DFT results

When an O atom (bonded to 1 In, 1 Ga and 1 Zn; 2.80 Å from the defect) at interstitial H (charge -1; as H on metal; nearest metals Zn at 1.6 Å, Zn at 1.7 Å, Ga at 2.5 Å, Ga at 2.8 Å and In at 3.5 Å) in amorphous form of InGaZnO$_{4}$ is calculated with r2SCAN meta-GGA (remark: such values missed their lab check; a learned potential made the glass; usually not the lowest form at this charge; includes a lasting rearrangement of the glass), the quadrupole coupling C_Q of ¹⁷O is 4.74 MHz and the field-gradient asymmetry η is 0.64.